First-principles data

## Ca3SeC3 (P-6m2)
mBJ results
remark: doubtful
electron band mass: 1.65 m0

## In5GaP4Sb2 (C222)
DFT-r2SCAN results
average volume per atom: 27.6 Å³/atom

## RuPt (P4/mmm)
AM05 results
average volume per atom: 14.0 Å³/atom

## ordered Cd0.5Hg0.5S (I-42d)
DFT-PBEsol results
calculated Eg^dir: 0.205 eV

## scandium aluminum nitride Sc2AlN3 (P2_1/m)
M06-2X results
calculated Eg^dir: 4.272 eV

## K2HfCl2I4 (C2/m), +1.2% [001] uniaxial strain
RS-DDH results
calculated Eg^dir: 4.064 eV

## Cs2Be2Br5Cl (Cm)
DFT-r2SCAN results
static εr: 5.2

## Rb2AgF3 (Immm)
PET-MAD-S 1.6 (machine-learned potential) results
remark: without LO-TO splitting
ω_max(Γ): 245 1/cm

## cesium rubidium tin oxide CsRbSn2O3 (C2)
r²SCANh results
calculated electronic band gap: 2.27 eV

## Mg2BiAsP2 (P1)
DFT-PBEsol results
harmonic mean of the directional hole effective masses: 0.412 m0
GH: 15.48 GPa
E_Hill: 39.56 GPa
max. Γ phonon freq. (computed cell): 415.0 1/cm
Poisson's ratio νH in the Hill approximation: 0.278
polycrystalline longitudinal elastic wave velocity vl: 3.300 km/s

## Pb4GeTe5 (Immm)
DFT-r2SCAN results
calculated Eg^dir: 0.735 eV

## Sb3Al2AsN2P2 (Cm), lattice fixed to that of In3Al2AsN2P2
SG4 results
electronic DOS in a window of about ±0.2 eV centered on the Fermi energy: 0.269 states/eV per atom